Calculated properties

amorphous form of InGaZnO4, O atom (bonded to 2 In and 2 Ga; to 2 In and 1 Ga without the defect; 2.93 Å from the defect) at an O vacancy holding one H (charge -1; as H on metal; the missing O was bonded to 1 In, 1 Ga and 1 Zn; nearest metals In at 1.5 Å, Ga at 1.6 Å, Ga at 2.6 Å, Ga at 3.5 Å and Ga at 3.6 Å) by r2SCAN meta-GGA (remark: such values missed their lab check; a learned potential made the glass; the structure isn't a minimum in HSE06; metals trap two of the electrons, and in HSE06 such forms are almost never as stable as charge +1) -> C_Q(¹⁷O) 3.22 MHz, asymmetry parameter η of the electric field gradient tensor 0.09
amorphous In-Ga-Zn-O (In:Ga:Zn = 10:1:1), O atom (bonded to 4 In at 2.11 to 2.23 Å), defect-free, melt-quenched sample 3 by HSE06 on r2SCAN geometries (remark: such values missed their lab check; a learned potential made the glass) -> C_Q(¹⁷O) -1.90 MHz
amorphous In-Ga-Zn-O (In:Ga:Zn = 5:1:6), O atom (bonded to 2 In and 2 Zn; 3.18 Å from the defect) at an O vacancy holding one H (charge -1; as H on metal; the missing O was bonded to 2 In and 2 Zn; nearest metals Zn at 1.9 Å, In at 2.1 Å, In at 2.1 Å, Zn at 2.5 Å and In at 3.2 Å) by HSE06 on r2SCAN geometries (remark: such values missed their lab check; a learned potential made the glass; it may ionize in a larger cell; metals trap two of the electrons, and in HSE06 such forms are almost never as stable as charge +1) -> C_Q(¹⁷O) 3.30 MHz
amorphous In-Ga-Zn-O (In:Ga:Zn = 1:1:2), O atom (bonded to 1 In, 1 Ga and 2 Zn; 2.89 Å from the defect) at an O vacancy holding one H (charge -1; as H on metal; the missing O was bonded to 1 In, 1 Ga and 2 Zn; nearest metals Zn at 2.1 Å, In at 2.3 Å, Zn at 2.3 Å, Ga at 2.5 Å and Ga at 3.4 Å) by r2SCAN meta-GGA (remark: such values missed their lab check; a learned potential made the glass; metals trap two of the electrons, and in HSE06 such forms are almost never as stable as charge +1; includes a lasting rearrangement of the glass) -> C_Q(¹⁷O) 3.91 MHz, asymmetry parameter η of the electric field gradient tensor 0.33
amorphous In-Ga-Zn-O (In:Ga:Zn = 1:4:1), O atom (bonded to 3 Ga; 3.74 Å from the defect) at interstitial H (charge +1; as a hydroxyl; nearest metals Ga at 2.3 Å, Zn at 2.5 Å, Ga at 2.5 Å, Ga at 2.5 Å and Zn at 2.8 Å) by r2SCAN meta-GGA (remark: such values missed their lab check; a learned potential made the glass) -> C_Q(¹⁷O) 4.07 MHz, asymmetry parameter η of the electric field gradient tensor 0.46
amorphous In-Ga-Zn-O (In:Ga:Zn = 3:1:1), O atom (bonded to 2 In and 1 Ga; 3.94 Å from the defect) at interstitial H (charge +1; as a hydroxyl; nearest metals In at 2.6 Å, Zn at 2.7 Å, In at 2.7 Å, Ga at 2.7 Å and In at 2.8 Å) by HSE06 on r2SCAN geometries (remark: such values missed their lab check; a learned potential made the glass) -> C_Q(¹⁷O) 5.60 MHz
amorphous form of In2O3, O atom (bonded to 4 In at 2.08 to 2.54 Å), defect-free, melt-quenched sample 2 by r2SCAN meta-GGA (remark: such values missed their lab check; a learned potential made the glass) -> C_Q(¹⁷O) -2.62 MHz, asymmetry parameter η of the electric field gradient tensor 0.71
amorphous indium-zinc oxide (1:1 In:Zn), O atom (of a hydroxyl; neighbours Zn at 2.06 Å (which has 4 O), In at 2.28 Å (6 O), In at 2.29 Å (6 O); H at 0.972 Å; 0.97 Å from the defect) at interstitial H (charge +1; as a hydroxyl; nearest metals Zn at 2.5 Å, In at 2.6 Å, In at 2.6 Å, Zn at 2.6 Å and Zn at 2.9 Å) by LAK on r2SCAN geometries (remark: such values missed their lab check; a learned potential made the glass; includes a lasting rearrangement of the glass) -> C_Q(¹⁷O) -6.00 MHz, asymmetry parameter η of the electric field gradient tensor 0.26
amorphous In-Ga-Zn-O (In:Ga:Zn = 1:1:4), O atom (bonded to 3 Zn; 1.90 Å from the defect) at interstitial H (charge +1; as a hydroxyl; nearest metals Zn at 2.3 Å, Zn at 2.4 Å, Zn at 2.4 Å, Zn at 2.6 Å and Zn at 2.7 Å) by r2SCAN meta-GGA (remark: such values missed their lab check; a learned potential made the glass; includes a lasting rearrangement of the glass) -> C_Q(¹⁷O) 3.11 MHz, asymmetry parameter η of the electric field gradient tensor 0.44
amorphous In-Ga-Zn oxide (In:Ga:Zn = 4:2:3), O atom (bonded to 1 In and 2 Ga; 3.77 Å from the defect) at an O vacancy holding two H (charge +2; as one H on metal and a hydroxyl; the missing O was bonded to 3 In; nearest metals In at 2.0 Å, In at 2.2 Å, In at 2.2 Å, Ga at 3.0 Å and Zn at 3.1 Å) by LAK on r2SCAN geometries (remark: such values missed their lab check; a learned potential made the glass) -> C_Q(¹⁷O) 4.37 MHz
amorphous indium-zinc oxide (1:3 In:Zn), O atom (bonded to 2 In and 2 Zn; 3.98 Å from the defect) at an O vacancy (charge +2; the missing O was bonded to 4 In; nearest metals In at 2.2 Å, In at 2.5 Å, In at 2.6 Å, In at 2.6 Å and Zn at 2.9 Å) by r2SCAN meta-GGA (remark: such values missed their lab check; a learned potential made the glass) -> C_Q(¹⁷O) 3.04 MHz, asymmetry parameter η of the electric field gradient tensor 0.69
amorphous In-Ga-Zn oxide (In:Ga:Zn = 2:2:1), O atom (bonded to 2 In, 1 Ga and 1 Zn; 2.79 Å from the defect) at interstitial H (charge -1; as H on metal; nearest metals Ga at 1.6 Å, In at 2.5 Å, Zn at 3.3 Å, Zn at 3.3 Å and In at 3.3 Å) by LAK on r2SCAN geometries (remark: such values missed their lab check; a learned potential made the glass; usually not the lowest form at this charge) -> C_Q(¹⁷O) 3.00 MHz